DFT results

Ca2AlTiSi2O9F (P1)
functional: DFT (r2SCAN)
size of the Ti NMR quadrupolar coupling C_Q: 15.1 MHz
highest Ti NQR frequency: 3.10 MHz
electric field gradient V_zz at F: 7.23 ×10²¹ V/m²
(V_xx − V_yy)/V_zz at the F site: 0.65

CrMn2Ir (P4/mmm)
functional: DFT (r2SCAN)
size of the Mn NMR quadrupolar coupling C_Q: 31.5 MHz
highest Mn NQR frequency: 8.97 MHz

BiNiTe (P3m1)
functional: r2SCAN+rVV10
size of the Ni NMR quadrupolar coupling C_Q: 2.71 MHz
highest Ni NQR frequency: 1.36 MHz
electric field gradient V_zz at Te: 9.47 ×10²¹ V/m²
(V_xx − V_yy)/V_zz at the Te site: 0.00

VPd6Cu2 (C2/m)
functional: DFT (r2SCAN)
size of the Cu NMR quadrupolar coupling C_Q: 8.98 MHz
highest Cu NQR frequency: 4.51 MHz

CsTaMoO6 (Imma)
functional: DFT (r2SCAN)
size of the Ta NMR quadrupolar coupling C_Q: 1127 MHz
highest Ta NQR frequency: 233 MHz
electric field gradient V_zz at Mo: 5.91 ×10²¹ V/m²
(V_xx − V_yy)/V_zz at the Mo site: 0.59
size of the Mo NMR quadrupolar coupling C_Q: 3.14 MHz
highest Mo NQR frequency: 0.890 MHz

VHP2O7 (P21)
functional: r2SCAN+U
size of the H NMR quadrupolar coupling C_Q: 0.215 MHz
highest H NQR frequency: 0.168 MHz

Mg5Pd4In4 (I4/m)
functional: DFT (r2SCAN)
size of the In NMR quadrupolar coupling C_Q: 309 MHz
highest In NQR frequency: 51.1 MHz

CsK2NpO5 (Immm)
functional: DFT (r2SCAN)
size of the K NMR quadrupolar coupling C_Q: 2.83 MHz
highest K NQR frequency: 1.52 MHz
electric field gradient V_zz at Np: -47.0 ×10²¹ V/m²
(V_xx − V_yy)/V_zz at the Np site: 0.02

BaZn2Si2O7 (Cmcm)
functional: DFT (r2SCAN)
size of the Zn NMR quadrupolar coupling C_Q: 3.39 MHz
highest Zn NQR frequency: 0.919 MHz
electric field gradient V_zz at Si: 3.11 ×10²¹ V/m²
(V_xx − V_yy)/V_zz at the Si site: 0.59

C8H13I2NO (P21)
functional: r2SCAN+rVV10
size of the N NMR quadrupolar coupling C_Q: 1.10 MHz
highest N NQR frequency: 1.08 MHz

CsGaHP3O10 (C2)
functional: DFT (r2SCAN)
size of the Ga NMR quadrupolar coupling C_Q: 10.6 MHz
highest Ga NQR frequency: 5.29 MHz
electric field gradient V_zz at H: 0.55 ×10²¹ V/m²
(V_xx − V_yy)/V_zz at the H site: 0.14
size of the H NMR quadrupolar coupling C_Q: 0.038 MHz
highest H NQR frequency: 0.030 MHz

RbKMgH4 (Cmcm)
functional: DFT (r2SCAN)
size of the K NMR quadrupolar coupling C_Q: 0.384 MHz
highest K NQR frequency: 0.203 MHz
electric field gradient V_zz at Mg: -0.92 ×10²¹ V/m²
(V_xx − V_yy)/V_zz at the Mg site: 0.00
size of the Mg NMR quadrupolar coupling C_Q: 4.44 MHz
highest Mg NQR frequency: 1.33 MHz

Hf4CuSi (P4/mcc)
functional: DFT (r2SCAN)
size of the Cu NMR quadrupolar coupling C_Q: 16.6 MHz
highest Cu NQR frequency: 8.32 MHz
electric field gradient V_zz at Si: 4.40 ×10²¹ V/m²
(V_xx − V_yy)/V_zz at the Si site: 0.00

KNa2MgH5 (Immm)
functional: DFT (r2SCAN)
size of the Na NMR quadrupolar coupling C_Q: 1.36 MHz
highest Na NQR frequency: 0.709 MHz
electric field gradient V_zz at Mg: 0.19 ×10²¹ V/m²
(V_xx − V_yy)/V_zz at the Mg site: 0.54
size of the Mg NMR quadrupolar coupling C_Q: 0.914 MHz
highest Mg NQR frequency: 0.261 MHz

LaPtAs (P63/mmc)
functional: DFT (r2SCAN)
size of the As NMR quadrupolar coupling C_Q: 95.6 MHz
highest As NQR frequency: 47.8 MHz

C10H24AlNO (P-1)
functional: r2SCAN+rVV10
size of the Al NMR quadrupolar coupling C_Q: 22.7 MHz
highest Al NQR frequency: 6.10 MHz
electric field gradient V_zz at O: 20.5 ×10²¹ V/m²
(V_xx − V_yy)/V_zz at the O site: 0.44
size of the O NMR quadrupolar coupling C_Q: 12.7 MHz
highest O NQR frequency: 3.67 MHz

LaMg4Ga2 (Cmmm)
functional: DFT (r2SCAN)
size of the Ga NMR quadrupolar coupling C_Q: 10.5 MHz
highest Ga NQR frequency: 5.34 MHz

Cs2Li2CeO4 (C2/m)
functional: DFT (r2SCAN)
size of the Li NMR quadrupolar coupling C_Q: 0.188 MHz
highest Li NQR frequency: 0.095 MHz
electric field gradient V_zz at Ce: 26.1 ×10²¹ V/m²
(V_xx − V_yy)/V_zz at the Ce site: 0.03

KLiPa2S5 (I4/mcm)
functional: DFT (r2SCAN)
size of the Li NMR quadrupolar coupling C_Q: 0.075 MHz
highest Li NQR frequency: 0.037 MHz

Ge(SO4)2 (C2/c)
functional: r2SCAN+rVV10
size of the S NMR quadrupolar coupling C_Q: 9.76 MHz
highest S NQR frequency: 4.91 MHz

Pd4Pt4Zn (I4/mmm)
functional: DFT (r2SCAN)
size of the Zn NMR quadrupolar coupling C_Q: 2.51 MHz
highest Zn NQR frequency: 0.753 MHz

Ca2ZrPt4Ga3 (P-4m2)
functional: DFT (r2SCAN)
size of the Zr NMR quadrupolar coupling C_Q: 18.3 MHz
highest Zr NQR frequency: 5.50 MHz

ScSbO4 (Cmmm)
functional: DFT (r2SCAN)
size of the Sb NMR quadrupolar coupling C_Q: 161 MHz
highest Sb NQR frequency: 43.0 MHz

nickel sulphide (NiS) (P42/mnm)
functional: DFT (r2SCAN)
size of the S NMR quadrupolar coupling C_Q: 1.63 MHz
highest S NQR frequency: 0.830 MHz

CaMgBi2 (P4/nmm)
functional: r2SCAN+rVV10
size of the Mg NMR quadrupolar coupling C_Q: 0.490 MHz
highest Mg NQR frequency: 0.147 MHz

Mg3AuGa3Ge2 (P-62m)
functional: DFT (r2SCAN)
size of the Ga NMR quadrupolar coupling C_Q: 11.2 MHz
highest Ga NQR frequency: 5.84 MHz
electric field gradient V_zz at Ge: -6.03 ×10²¹ V/m²
(V_xx − V_yy)/V_zz at the Ge site: 0.00
size of the Ge NMR quadrupolar coupling C_Q: 28.6 MHz
highest Ge NQR frequency: 4.76 MHz

CoPdIn2 (P4/mmm)
functional: DFT (r2SCAN)
size of the Pd NMR quadrupolar coupling C_Q: 8.02 MHz
highest Pd NQR frequency: 2.41 MHz
electric field gradient V_zz at In: 0.57 ×10²¹ V/m²
(V_xx − V_yy)/V_zz at the In site: 0.00
size of the In NMR quadrupolar coupling C_Q: 10.6 MHz
highest In NQR frequency: 1.76 MHz

Au2GaAl (R3m)
functional: DFT (r2SCAN)
size of the Al NMR quadrupolar coupling C_Q: 5.01 MHz
highest Al NQR frequency: 1.50 MHz

gamma-lithium boronitride
functional: DFT (r2SCAN)
size of the N NMR quadrupolar coupling C_Q: 0.527 MHz
highest N NQR frequency: 0.401 MHz

C14H15NO (Pc)
functional: r2SCAN+rVV10
size of the N NMR quadrupolar coupling C_Q: 3.80 MHz
highest N NQR frequency: 3.12 MHz

Ca2IrInN (P4/mmm)
functional: DFT (r2SCAN)
size of the In NMR quadrupolar coupling C_Q: 148 MHz
highest In NQR frequency: 24.7 MHz
electric field gradient V_zz at N: -3.22 ×10²¹ V/m²
(V_xx − V_yy)/V_zz at the N site: 0.00
size of the N NMR quadrupolar coupling C_Q: 1.59 MHz
highest N NQR frequency: 1.19 MHz

ordered CdSe0.5S0.5 (P-4m2)
functional: r2SCAN+rVV10
size of the S NMR quadrupolar coupling C_Q: 2.32 MHz
highest S NQR frequency: 1.16 MHz